According to r²SCAN, Ti6Al3C2N in P6322 ((0001) in-plane biaxial strain of -0.75%) has an average DOS within approximately ±0.4 eV of the Fermi level of 0.400 states/eV per atom, an energy difference ΔE with respect to the unstrained lattice of 1.946 meV per atom and an average in-plane stress (tensile positive) of -2.529 GPa.